GeO6Te2 (space group P21/c) by r²SCAN → m*_DOS,e 4.63 m₀, m*_DOS,h 4.25 m₀, smallest splitting between the lowest and next conduction bands near the conduction band minimum 0.00 eV, electron effective mass in the lightest direction 0.78 m₀, electron effective mass in the heaviest direction 6.12 m₀, energy separation between the CBM and the opposite-spin conduction band edge 0.00 eV
zinc beryllium oxide (Zn2BeO3) (space group Imm2) by r²SCAN+rVV10 → m*_DOS,e 0.31 m₀, m*_DOS,h 2.32 m₀, electron effective mass in the lightest direction 0.31 m₀, electron effective mass in the heaviest direction 0.32 m₀, energy separation between the CBM and the opposite-spin conduction band edge 0.00 eV, smallest energy separation to the next band among states near the valence band maximum 0.11 eV
strontium mercury sulfide (Sr2HgS3) (space group Fdd2) by r²SCAN → m*_DOS,e 0.30 m₀, m*_DOS,h 4.05 m₀, smallest splitting between the lowest and next conduction bands near the conduction band minimum 0.36 eV, electron effective mass in the lightest direction 0.21 m₀, electron effective mass in the heaviest direction 0.43 m₀, energy separation between the CBM and the opposite-spin conduction band edge 0.00 eV
LN-type O3SnZn by r²SCAN+rVV10 → m*_DOS,e 0.23 m₀, m*_DOS,h 7.29 m₀, smallest splitting between the lowest and next conduction bands near the conduction band minimum 4.37 eV, electron effective mass in the lightest direction 0.23 m₀, electron effective mass in the heaviest direction 0.23 m₀, energy separation between the CBM and the opposite-spin conduction band edge 0.00 eV
Mg3N2 (space group Ia-3) by r²SCAN → m*_DOS,e 0.22 m₀, m*_DOS,h 15.64 m₀, smallest splitting between the lowest and next conduction bands near the conduction band minimum 1.06 eV, electron effective mass in the lightest direction 0.22 m₀, electron effective mass in the heaviest direction 0.22 m₀, energy separation between the CBM and the opposite-spin conduction band edge 0.00 eV
beta-In2S3 by r²SCAN → m*_DOS,e 0.19 m₀, m*_DOS,h 4.70 m₀, smallest splitting between the lowest and next conduction bands near the conduction band minimum 0.47 eV, electron effective mass in the lightest direction 0.19 m₀, electron effective mass in the heaviest direction 0.22 m₀, energy separation between the CBM and the opposite-spin conduction band edge 0.00 eV
potassium lead beryllium fluoride (K2PbBe2F8) (space group R-3m) by r²SCAN+rVV10 → m*_DOS,e 2.95 m₀, m*_DOS,h 15.41 m₀, smallest splitting between the lowest and next conduction bands near the conduction band minimum 0.93 eV, electron effective mass in the lightest direction 1.17 m₀, electron effective mass in the heaviest direction 2.19 m₀, energy separation between the CBM and the opposite-spin conduction band edge 0.00 eV
MgAl2SiN4 (space group I-42m) by a calculation of effective masses (r²SCAN on HSE06's structure, without spin-orbit coupling) → m*_DOS,e 0.40 m₀, m*_DOS,h 8.96 m₀, avg. mh* 2.50 m₀, smallest splitting between the lowest and next conduction bands near the conduction band minimum 0.94 eV, electron effective mass in the lightest direction 0.38 m₀, electron effective mass in the heaviest direction 0.45 m₀
Au2GeO3 (space group P212121) by r²SCAN → m*_DOS,e 1.43 m₀, m*_DOS,h 4.13 m₀, smallest splitting between the lowest and next conduction bands near the conduction band minimum 0.00 eV, electron effective mass in the lightest direction 0.48 m₀, electron effective mass in the heaviest direction 5.14 m₀, energy separation between the CBM and the opposite-spin conduction band edge 0.00 eV
CaAl2Si2-type BaMg2As2 (space group P-3m1) by r²SCAN, without spin-orbit coupling, at 300 K → m*_DOS,e 1.29 m₀, m*_DOS,h 1.36 m₀
potassium magnesium zinc fluoride (K2MgZnF6) (space group Fm-3m) by r²SCAN+rVV10 → m*_DOS,e 0.53 m₀, m*_DOS,h 25.70 m₀, smallest splitting between the lowest and next conduction bands near the conduction band minimum 3.50 eV, electron effective mass in the lightest direction 0.54 m₀, electron effective mass in the heaviest direction 0.54 m₀, energy separation between the CBM and the opposite-spin conduction band edge 0.00 eV
beta-Sr2SiO4 (space group P21/c) by r²SCAN+rVV10 → m*_DOS,e 0.45 m₀, m*_DOS,h 5.22 m₀, smallest splitting between the lowest and next conduction bands near the conduction band minimum 0.87 eV, electron effective mass in the lightest direction 0.41 m₀, electron effective mass in the heaviest direction 0.50 m₀, energy separation between the CBM and the opposite-spin conduction band edge 0.00 eV
copper beryllium tin telluride (Cu2BeSnTe4) (space group I-4) by r²SCAN+rVV10 → m*_DOS,e 0.36 m₀, m*_DOS,h 0.98 m₀, smallest splitting between the lowest and next conduction bands near the conduction band minimum 1.26 eV, electron effective mass in the lightest direction 0.21 m₀, electron effective mass in the heaviest direction 0.25 m₀, energy separation between the CBM and the opposite-spin conduction band edge 0.00 eV
Mg3ZnO4 (space group Pm-3m) by a calculation of effective masses (r²SCAN on HSE06's structure, without spin-orbit coupling) → m*_DOS,e 0.30 m₀, m*_DOS,h 6.53 m₀, avg. mh* 0.92 m₀, smallest splitting between the lowest and next conduction bands near the conduction band minimum 3.91 eV, electron effective mass in the lightest direction 0.31 m₀, electron effective mass in the heaviest direction 0.31 m₀
thallium lead chromium oxide (Tl2PbCr2O8) (space group R-3m) by r²SCAN+rVV10 → m*_DOS,e 3.91 m₀, m*_DOS,h 5.53 m₀, smallest splitting between the lowest and next conduction bands near the conduction band minimum 0.00 eV, electron effective mass in the lightest direction 1.29 m₀, electron effective mass in the heaviest direction 9.79 m₀, energy separation between the CBM and the opposite-spin conduction band edge 0.00 eV
Li3S4Sb (space group Pmn21) by a calculation of effective masses (r²SCAN on HSE06+D3's structure, without spin-orbit coupling) → m*_DOS,e 2.59 m₀, m*_DOS,h 3.97 m₀, avg. mh* 2.23 m₀, smallest splitting between the lowest and next conduction bands near the conduction band minimum 0.00 eV, electron effective mass in the lightest direction 0.58 m₀, electron effective mass in the heaviest direction 2.68 m₀